Computed values

non-crystalline InGaZnO4 formed by cooling at 270 kelvin per picosecond, In atom (bonded to 5 O; to 6 O without the defect; 2.60 Å from the defect) at an O vacancy with one H 4.6 Å away (charge +1; as H on metal; the missing O was bonded to 1 In and 3 Zn; the metals nearest to the vacant site are Zn at 1.9 Å, Zn at 2.3 Å, In at 2.6 Å, Zn at 2.9 Å and Ga at 3.2 Å); HSE06 on r2SCAN geometries (remark: such values missed their lab check, which had only other elements; a learned potential made the glass; includes a lasting rearrangement of the glass); C_Q(¹¹⁵In) 216 MHz
bare Ta(110), ordered monolayer of the sulfonic acid C18H38O3S (R-SO3H → RSO3* + ½ H2, R = octadecyl), 5.21 molecules per nm², 2 per cell; rev-vdW-DF2 (remark: not checked against measurements); energy change per molecule on reaction of the gas with the uncoated surface (negative if energy is released) -3.86 eV; grafting energy per unit area from the vapour onto the ungrafted surface (negative = favourable) -20.1 eV/nm²; work function of the bare surface 5.01 eV
Ge-I, substitutional Ir impurity, charge state -1; HSE06 (remark: rough, as its electronic state depends on the k-points; rough, as an atom is too loosely held to be harmonic; the force constants are rough); minimum principal value of the onsite force-constant tensor Φii of the iridium atom 16.4 eV/Å²; Ir self-force constant in the principal direction of intermediate stiffness 16.4 eV/Å²; on-site force constant of Ir along the stiffest direction 21.2 eV/Å²
reaction RuCl2(CO)3(g) + Al(CH3)3(g) → RuAl(s) + 1/2 C2H6(g) + 2 CH3Cl(g) + 3 CO(g); ωB97M-V with measured sublimation enthalpies and rev-vdW-DF2's formation energy of the solid (remark: this method missed its lab check); ΔrH(298 K) -0.20 eV
In-Zn-O in the amorphous phase (In:Zn at. ratio 2:1), O atom (of a hydroxyl; neighbours Zn at 1.91 Å (which has 4 O), In at 2.30 Å (6 O); H at 0.976 Å; 0.98 Å from the defect) at interstitial H (charge +1; as a hydroxyl; nearest metals Zn at 2.4 Å, In at 2.6 Å, In at 2.8 Å, In at 2.9 Å and In at 3.0 Å); LAK ΔSCF on r2SCAN geometries (remark: a learned potential made the glass; the structure isn't a minimum in HSE06; without the cell's charged background, about 0.2 eV higher per unit of positive charge); EB(O 1s) − ⟨EB(O 1s, defect-free film)⟩ 1.46 eV
In-Ga-O in the amorphous phase (In:Ga at. ratio 1:5), 13 O atoms (those within 4 Å of the defect) at an O vacancy (charge +2; the missing O was bonded to 3 Ga; nearest metals Ga at 1.4 Å, Ga at 2.2 Å, Ga at 2.4 Å, Ga at 3.4 Å and Ga at 3.5 Å); r²SCAN (remark: not checked against measurements; a learned potential made the glass; the structure isn't a minimum in HSE06; includes a lasting rearrangement of the glass; without the cell's charged background, about 0.2 eV higher per unit of positive charge); average initial-state O 1s core-level binding energy shift relative to the same atoms in the defect-free structure 0.32 eV
polar orthorhombic (Pca21) ZrO2 with Sc on 6.25% of the cation sites and W on 3.12% of the cation sites, stress-free, one quasi-random Zr29Sc2WO64 cell, single domain, axis 1 the long one and 3 along the polarization as counted from fluorite; LDA (remark: not checked against measurements); piezoelectric tensor component e33 -1.82 C/m2; piezoelectric tensor component e31 -1.44 C/m2; piezoelectric tensor component e32 -1.75 C/m2; piezoelectric tensor component e15 -0.22 C/m2; piezoelectric tensor component e24 0.77 C/m2
an antiparallel bilayer of CdI2-type ZnBr2 on GaSe in AbbA CbA stacking, sites lettered from the bottom, anions in capitals, strained to a common lattice; optB86b-vdW (remark: not checked against measurements); computed bandgap 1.90 eV
amorphous phase of GeSe, one H2O molecule; transition-state theory on PBE0-D3(BJ) on r2SCAN+rVV10 geometries (remark: not checked against measurements; a learned potential made the glass; uncertain by an order of magnitude or more; a real film may be far more permeable; in some cells a lower path may be missing, or what the saddle joins is unconfirmed, or the barrier is only a lower bound for its path); log10 of the permeability coefficient in mol/(m·s·Pa) at infinite dilution and 200 °C, median over 5 simulation cells -23.8; log10 of the permeability coefficient in mol/(m·s·Pa) at infinite dilution and 400 °C, median over 5 simulation cells -21.5
In-Zn-O in the amorphous phase (In:Zn at. ratio 1:2), O atom (bonded to 2 In and 2 Zn; 3.15 Å from the defect) at interstitial H (charge -1; as a hydroxyl; nearest metals Zn at 2.3 Å, In at 2.4 Å, Zn at 2.5 Å, Zn at 2.6 Å and In at 3.1 Å); r²SCAN (remark: not checked against measurements; a learned potential made the glass; it may ionize in a larger cell; metals trap two of the electrons, and in HSE06 such forms are almost never as stable as charge +1; includes a lasting rearrangement of the glass; without the cell's charged background, about 0.2 eV higher per unit of positive charge; with the core hole its sign may differ); ΔEB(O 1s, initial state) with respect to the pristine-film O average 0.31 eV; O 1s binding energy shift in the initial-state approximation, relative to the same atom without the defect 0.14 eV
α-As2Te3, vanadium atom occupying an As lattice site, 4i lattice site, nearest-neighbour shell of 6 Te atoms, mean separation 2.87 Å; DD-RSH-CAM (remark: spin-orbit coupling matters here, and is left out; less sure for a partly filled d or f shell; this method missed its lab check); transition level ε(0/1-) measured from the VBM 0.15 eV; transition level ε(0/1-) measured down from the CBM 0.46 eV
2H-AlN, S atom occupying a N lattice site complexed with a N monovacancy, minimum-energy configuration at every charge state; DD-r2SCAN (remark: not checked against measurements); transition level ε(0/1-) measured from the VBM 5.43 eV; pressure dependence of the (0/-1) level above EV, d(ET − EV)/dP 7 meV/GPa; shift per unit pressure of the (0/-1) trap depth measured from the conduction band edge, EC − ET 37 meV/GPa
O-deficient t-HfO2 (P42/nmc) with 1.56% of O sites vacant and uncompensated, coherent with the polar phase's (001) plane at 0% biaxial strain, in its own energetically preferred orientation, Hf32O63 simulation cell; HSE06 on r2SCAN+rVV10 geometries (remark: not checked against measurements); highest occupied level relative to that of the polar Pca2_1 film, aligned at the anions 0.13 eV; CBM relative to the polar Pca21 film's CBM, anion-aligned 0.03 eV
HfZrO4 (No. 7), W atom occupying a Hf lattice site complexed with an O monovacancy, polar orthorhombic phase, Hf and Zr in alternate (001) planes, charge 0, spin 1, on the O site with 2 Hf and 2 Zr at a mean 2.19 Å, about C1 symmetry; HSE06; net spin magnetization summed over all Hf sites 0.00 electrons; net spin magnetization summed over all O sites 0.36 electrons; net spin magnetization summed over all W sites 1.64 electrons; net spin magnetization summed over all Zr sites 0.00 electrons
Sc (No. 194), cleavage on the (11-20) plane, interlayer spacing 1.67 Å at the cleavage plane; r²SCAN (remark: not checked against measurements; a lower, probably false magnetic state was set aside); relaxed cleavage energy (sum over both faces, 1×1 cell) 2.70 J/m2; rigid W_sep (both faces together, unrelaxed) 2.79 J/m2; ideal cleavage strength (rigid separation) 12.2 GPa; opening displacement at peak traction 0.9 angstrom; unrelaxed cleavage energy per broken bond 0.43 eV
F on O's site in amorphous Ga-Zn oxide (Ga:Zn = 1:2), mean over 3 sites with 4 Zn around the replaced O; HSE06 (remark: a learned potential made the glass; not checked against measurements; some of its traps are shallow in r2SCAN, and may ionise in a larger cell); transition level ε(1+/1-) measured down from the CBM -0.57 eV
Pca2_1 ZrO2 (111) slab in vacuum (6 cation layers), polar c axis, 1 OH⁻ and 1 H⁺ on the positive and negative faces respectively, doping 2 La_Zr and 1 O vacancy per 46 Å², dopants at the negative-face surface cation layer; r2SCAN+rVV10 (remark: not checked against measurements; includes a lasting rearrangement of the host); average effective coordination number of La 6.4; average length of the bonds formed by lanthanum 2.425 angstrom; ⟨q_Bader⟩ of La 2.16 e; minimum distance between lanthanum atoms 3.69 angstrom; shortest La–vacancy distance d(La–V_O) 3.70 angstrom; avg. bond-vector change (far from dopants) 0.01 angstrom
monoclinic HfO2, La atom occupying a Hf lattice site complexed with a W atom occupying a Hf lattice site, minimum-energy configuration at every charge state; HSE06 (remark: the supercell may bias an open shell's anisotropy; not checked against measurements); minimum principal component of the elastic dipole tensor for q = 0 (positive = expansive) 7.7 eV; middle principal value of the elastic dipole tensor Pij at q = 0 (positive = expands the crystal) 13.3 eV; maximum eigenvalue of the elastic dipole tensor Pij for q = 0 (positive = expansive) 16.0 eV
In-Ga-O in the amorphous phase (In:Ga at. ratio 1:2), O atom (neighbours In at 2.12 Å (which has 5 O), In at 2.12 Å (6 O), Ga at 2.13 Å (5 O), In at 2.20 Å (6 O)), quenched, defect-free, sample ID 5, 1 eV broadening applied, energy calibrant: measured ZnO peak; r2SCAN with half a core hole (remark: such values missed their lab check; a learned potential made the glass); E_onset (O K-edge, σ = 0.25 Mb) 531.43 eV; O K-edge XAS centroid (528–548 eV) 538.74 eV; location of the 1st of 4 maxima in the O K-edge absorption cross-section 533.2 eV; position of the 2nd of 4 oxygen K-edge absorption peaks 535.8 eV; O K-edge XANES peak position (peak 3 of 4) 537.5 eV; X-ray absorption peak energy Ep (O K edge, 4th of 4 peaks) 540.5 eV
zircon (ZrSiO4), H at an interstitial site, M_tot = 0 μ_B at q = +1, M_tot = 1 μ_B at q = 0; HISS + one-dimensional multiphonon theory with HSE06 coupling (remark: one charge is never the lowest (negative U); from an extrapolated curve; near or past the s-wave limit, so it only shows fast capture; such values missed their lab check badly, and real capture can be far faster); direct non-radiative multiphonon capture cross-section for electrons at 300 K, defect initially in charge state +1 7.5e-14 cm²
reaction Ni(CH2CHCH2)(Cp)* → Ni(CH2CHCH2)* + (Cp)* on Ni/Si-terminated NiSi(111) precovered with 7.8 Ni per nm², cell cross-section 1.16 nm^2; optB88-vdW//rev-vdW-DF2 (remark: the same calculation in rev-vdW-DF2 missed its lab check on clean surfaces' barriers; only an estimate, as no saddle converged); transition-state energy relative to the gas-phase reactant -3.46 eV
aqueous reaction Y(OH)2(H2O)-OSi(OH)3 + H3PO4 (Y–O cleavage, Y silicate cluster model), extra explicit waters: 3, etchant: 1 M, path: new group binds to the metal first; ωB97M-V/SMD//B3LYP-D4 (remark: this method missed its lab check; the change with temperature is unreliable; the metal has fewer neighbors than in many solids, so may react far more easily than its film; the metal may hold too few waters; ωB97M-V's barriers on metals are below measured ones; forms with a further bridge, which can be much lower, were left out); overall free-energy barrier ΔG‡ (80 °C, largest climb from the reactants or any earlier minimum) 43.6 kJ mol⁻¹; log10 of the per-bond transition state theory rate in s⁻¹ at 80 °C in 1 M etchant 6.4; overall free-energy barrier ΔG‡ (160 °C, largest climb from the reactants or any earlier minimum) 44.7 kJ mol⁻¹; log10 of the per-bond transition state theory rate in s⁻¹ at 160 °C in 1 M etchant 7.6
GaAlAs2 (P-4m2) with Zn on 12.5% of the Al sites (1.4×10²¹ cm⁻³), ordered alloy, periodic array of neutral dopants, at the undoped r2SCAN lattice, no spin-orbit coupling; r²SCAN (remark: not checked against measurements); conduction valley offset ΔEΓ from the band edge (undoped host) 0.074 eV; doping-induced shift of the Γ valley relative to the conduction band edge -0.017 eV; energy of the conduction valley at 0.94 of the way from Γ to M relative to the band edge in the undoped host 0.303 eV; doped-minus-undoped energy of the conduction valley at 0.94 of the way from Γ to M relative to the conduction band edge 0.041 eV
amorphous In-Ga-Zn oxide (In:Ga:Zn = 3:2:1), O atom (bonded to 2 In, 1 Ga and 1 Zn; 3.34 Å from the defect) at an O vacancy (charge +2; the missing O was bonded to 4 In; nearest metals In at 2.3 Å, In at 2.5 Å, In at 2.6 Å, In at 2.9 Å and In at 3.2 Å); LAK on r2SCAN geometries (remark: such values missed their lab check; a learned potential made the glass); ¹⁷O NMR quadrupolar coupling parameter C_Q -2.48 MHz
B on Si's site near the interface of pseudomorphic Si0.75Ge0.25 on Si(001), site with 4 bonded Si neighbours, 2.0 Å into Si from interface 1; HSE06 (remark: one site in one model); total spin magnetization in charge state -1 0.00 Bohr magnetons; minimum bond length at the B atom (B–Si bond), charge state -1 2.076 angstrom; IAO atomic charge of B for the defect in charge state -1 -0.79 e
amorphous In-Ga-Zn oxide (In:Ga:Zn = 2:1:3), O atom (bonded to 1 In, 2 Ga and 1 Zn; 3.03 Å from the defect) at an O vacancy holding one H (charge +1; as H on metal; the missing O was bonded to 3 In; nearest metals In at 2.1 Å, In at 2.2 Å, In at 2.6 Å, Ga at 2.7 Å and Ga at 3.2 Å); r²SCAN (remark: such values missed their lab check; a learned potential made the glass); ¹⁷O NMR quadrupolar coupling parameter C_Q -2.05 MHz; ηQ 0.46
clean Ir(111), Cl atom (bonded to Nb, and to Ir of the surface; one of 4 alike) of intact adsorbed NbCl5, θ = 0.98 nm⁻²; RPBE ΔSCF on r2SCAN+rVV10 geometries (remark: its lab check passed, but had no case like this); Cl 2p3/2 binding energy (referenced to the Fermi level, calibrated to one measured line) 198.19 eV
Si(100)-(2×1) slab with one OH at the same end of every dimer in a row and one H at the opposite end, N atom (in a molecule with no bond to the surface; bonded to H, C and N; donating an H bond to O) of intact adsorbed 1,2,4-triazole, θ = 0.85 nm⁻²; r2SCAN ΔSCF on r2SCAN+rVV10 geometries (remark: the surface is metastable, as it has a lower form); EB(N 1s) (adsorbate-free surface E_vac = 0, calibrated to one experimental line) 405.91 eV
Ni3Al (No. 221), randomly placed Ni vacancies, 8% Ni-site defects, equivalent to 5.8 in every 100 lattice sites, spins initialized ferromagnetically; r2SCAN on PBEsol geometries (remark: any ferromagnetism of this host is weak, and may not be real; this functional tends to overestimate metals' moments); Fermi-level DOS per atom 0.61 states/(eV atom)
gaseous SiCl3(OSiH3), name: trichloro(siloxy)silane; G0W0@ωB97X-D3(BJ)//ωB97X-D3(BJ); binding energy of occupied level 7 counted down from the HOMO, degenerate levels counted once 16.0 eV; binding energy of occupied level 8 counted down from the HOMO, degenerate levels counted once 17.6 eV
monolayer MoS2 with 8.6 H per nm² added, recoil ejection of H2S from the surface, H2S launched as a whole with 0.1942 eV along the outward normal, its S having 1 bond to surface Mo and lying 0.66 Å below the outermost atom, 1.40 nm² surface cell, T = 0 K, single trajectory; r2SCAN molecular dynamics; largest force drawing H2S back toward the surface 0.26 eV/Å; vertical displacement of H2S at maximum force 0.230 angstrom; polar emission angle of H2S on clearing the surface 26 degrees; in-plane translational energy of H2S on leaving the surface 0.07 eV; ro-vibrational KE of H2S upon detachment from the surface 0.01 eV; kinetic energy in the slab upon escape of the H2S species 0.14 eV
adsorbate-free rutile SnO2(110), etch step *OH + *OH → *O + H2O(g) (H2O forming from OH and a neighbouring OH; once the site has reacted with 2 HF), supercell cross-section 1.29 nm²; RPBE//r2SCAN+rVV10 (remark: not checked against measurements; sensitive to the slab's thickness; the initial surface may have a lower form); energy change on reaction to the separated products 2.61 eV; energy change to the adsorbed products prior to desorption 1.28 eV